CrMnAs₂ (space group Pmn2₁, No. 31), -0.5% biaxial strain in the (100) plane by PBEsol+DMFT => largest local d moment surviving at long times in the paramagnet 1.730 μ_B, instantaneous d-shell moment (maximum over sites) 2.485 μ_B
W5RuNi2 (space group P-4m2) by r2SCAN+rVV10 => calculated electronic band gap 0.00 eV